## Cs2La2ZnCdTe6 (space group Amm2)
r²SCAN results
Zn–neighbour distance averaged over the 4 closest atoms: 2.735 Å

## TiWS2Te2 (space group P-6m2)
SCAN results
remark: doubtful: it includes the strain energy of another functional's geometry
E_f: -0.7 eV per atom

## Al2Ga2GeO8 (space group C2/m)
r²SCAN results
average volume per atom: 10 Å³/atom

## ScCo2Sn (space group Fm-3m)
HSE results
remark: doubtful
E_f: -0.5 eV per atom

## BaMnWO6 (space group P312), +2% uniaxial strain along [11-20]
GGA-PBEsol results
remark: without LO-TO splitting
maximum zone-center phonon frequency (no LO-TO splitting): 778 cm-1

## HfTiSe4 (space group P2/m), -1% biaxial strain in the (100) plane
rVV10 results
remark: without LO-TO splitting
maximum zone-center phonon frequency (no LO-TO splitting): 257 cm-1

## In2Ga3AlAs6 (space group Pmm2)
r²SCAN results
average volume per atom: 25 Å³/atom

## Hf3ZrCN3 (space group Pmmm)
HSE results
density of states N(E) averaged over approximately EF ± 0.2 eV: 0.231 states/eV per atom